AuCu2Zn in Pmmm; DFT (LDA); average v_F: 9.849 10⁵ m/s